Calculated properties

With r2SCAN, we obtain for orthorhombic BaEuSiO4 (space group Pnma) a D_calc of 5.80 g/cm3, a ΔE vs. competing phases of 31 meV per atom and a crystal binding energy relative to isolated atoms of 6.11 eV atom⁻¹.
With r2SCAN, we obtain for rhombohedral PbCd(CO3)2 (space group R-3) a D_calc of 5.59 g/cm3, a ΔE vs. competing phases of 16 meV per atom and a crystal binding energy relative to isolated atoms of 5.10 eV atom⁻¹.
Calculations on rhombohedral K3NaBaSb2 (space group R3m) with r2SCAN+rVV10 yield a D_calc of 3.28 g/cm3, a ΔE vs. competing phases of 57 meV per atom and a crystal binding energy relative to isolated atoms of 2.39 eV atom⁻¹.
Experiment gives ZrB (cubic, Fm-3m) a density of 6.7 g/cm³ (theoretical density). Calculations on orthorhombic ZrB (space group Cmcm) with r2SCAN yield a D_calc of 6.26 g/cm3, a ΔE vs. competing phases of 68 meV per atom, a crystal binding energy relative to isolated atoms of 6.67 eV atom⁻¹ and a D(EF) of 0.57 per eV per atom.
Calculations on tetragonal La2Te (space group I4/mmm) with r2SCAN+rVV10 yield a D_calc of 7.07 g/cm3, a crystal binding energy relative to isolated atoms of 4.89 eV atom⁻¹ and a D(EF) of 0.879 per eV per atom.
When NaBO2 (hexagonal, R-3c) is measured, the density is 2.464 g/cm³. Calculations on NaBO2 (space group P63/m) with r2SCAN yield a D_calc of 2.10 g/cm3 and a crystal binding energy relative to isolated atoms of 5.61 eV atom⁻¹.
Calculations on trigonal PtTeSe (space group P-3m1) with r2SCAN+D4 yield a D_calc of 9.52 g/cm3, a ΔE vs. competing phases of 34 meV per atom and a D(EF) of 0.32 per eV per atom.
With r2SCAN, we obtain for hexagonal SrTlSn (space group P6_3mc) a D_calc of 6.89 g/cm3, a ΔE vs. competing phases of 31 meV per atom, a crystal binding energy relative to isolated atoms of 2.88 eV atom⁻¹ and a D(EF) of 0.27 per eV per atom.
With r2SCAN, we obtain for HfAl6 (space group Cmmm) a D_calc of 4.90 g/cm3, a ΔE vs. competing phases of 25 meV per atom, a crystal binding energy relative to isolated atoms of 4.21 eV atom⁻¹ and a D(EF) of 0.37 per eV per atom.
Calculations on hexagonal TaSeS (space group P6_3mc) with r2SCAN yield a D_calc of 7.47 g/cm3, a ΔE vs. competing phases of 14 meV per atom, a crystal binding energy relative to isolated atoms of 5.54 eV atom⁻¹ and a D(EF) of 0.57 per eV per atom.
Calculations on Hg2GeF6 (space group R3m) with r2SCAN yield a D_calc of 5.47 g/cm3, a ΔE vs. competing phases of 72 meV per atom and a crystal binding energy relative to isolated atoms of 3.16 eV atom⁻¹.
With r2SCAN+D4, we obtain for orthorhombic NbCO4 (space group Cmmm) a D_calc of 3.07 g/cm3 and a ΔE vs. competing phases of 77 meV per atom.